Cd2HgS2Se (space group Imm2) / Stillinger-Weber (force field) / shear modulus (VRH average) 32.13 GPa / VRH Young's modulus 81.62 GPa
monoclinic Nb8CN7 (space group C2/m, No. 12) / PET-OMAD-S (machine-learned potential) / shear modulus (VRH average) 169.5 GPa / VRH Young's modulus 426.9 GPa / Poisson's ratio (Hill) 0.260 / polycrystalline longitudinal sound velocity 7.863 km s⁻¹ / transverse elastic wave velocity in the polycrystal 4.481 km s⁻¹ / Θ_D (elastic) 677.3 K
Ta2ZrN3 (space group P-6m2) / PET-OMat-S (machine-learned potential) / shear modulus (VRH average) 127.8 GPa / VRH Young's modulus 331.9 GPa / c11 392.3 GPa / c12 155.4 GPa / c13 227.6 GPa / c33 534.8 GPa
trigonal PbCd2SSe2 (space group P-3m1, No. 164) / GGA-PBE / shear modulus (VRH average) 24.51 GPa / VRH Young's modulus 64.52 GPa / c11 88.22 GPa / c12 43.16 GPa / c13 43.20 GPa
BaSrTa2O6 (space group P4/mmm) / MACE-MPA-0 (machine-learned potential) / shear modulus (VRH average) 71.32 GPa / VRH Young's modulus 187.9 GPa / c11 321.2 GPa / c12 97.06 GPa / c13 95.61 GPa / c33 320.3 GPa
tetragonal Fe6PtPd (space group P4/mmm, No. 123) / EAM (force field) / shear modulus (VRH average) 42.80 GPa / VRH Young's modulus 117.1 GPa / c11 169.1 GPa / c12 136.9 GPa / c13 138.4 GPa / c33 167.6 GPa
RbYOTe (space group Pmm2) / GGA-PBEsol / shear modulus (VRH average) 9.30 GPa / VRH Young's modulus 25.21 GPa
monoclinic Ir4GeSi3 (space group Pm, No. 6) / PET-OMat-S (machine-learned potential) / shear modulus (VRH average) 79.00 GPa / VRH Young's modulus 209.2 GPa
trigonal CaCd2ZnO4 (space group P3m1, No. 156) / MACE-MPA-0 (machine-learned potential) / shear modulus (VRH average) 20.28 GPa / VRH Young's modulus 56.55 GPa / c11 122.4 GPa / c12 80.25 GPa / c13 74.80 GPa / c33 104.4 GPa
LiNbMoO6 (space group R3) / GGA-PBE / shear modulus (VRH average) 23.31 GPa / VRH Young's modulus 62.12 GPa / c11 113.0 GPa / c12 21.12 GPa / c13 32.73 GPa
KAlZr2O6 (space group Amm2) / SevenNet-l3i5 (machine-learned potential) / shear modulus (VRH average) 23.88 GPa / VRH Young's modulus 63.68 GPa / Poisson's ratio (Hill) 0.333 / polycrystalline longitudinal sound velocity 5.610 km s⁻¹ / transverse elastic wave velocity in the polycrystal 2.806 km s⁻¹ / Θ_D (elastic) 352.0 K
trigonal Cd6S5Se (space group P3m1, No. 156) / PET-MAD-S 1.6 (machine-learned potential) / shear modulus (VRH average) 14.81 GPa / VRH Young's modulus 40.99 GPa / c11 80.26 GPa / c12 52.16 GPa / c13 43.59 GPa / c33 88.61 GPa